Calculated properties

crystal & symmetry & system & method & result \\
\hline
wolframite-type NiMoO4 & P2/c & at 20 GPa & DFT-HSE06 & net magnetic moment 0.33 μB per atom \\
InSnSb & R3m & - & DFT-PBEsol & density of states within about 0.2 eV of the Fermi level 0.427 states/eV per atom \\
Au7Ge & Fm-3m, no. 225 & - & DFT-HSE06 & computed band gap 0.00 eV \\
B2 VRu & Pm-3m & started as CsCl type & DFT-PBEsol & formation energy -0.22 eV per atom \\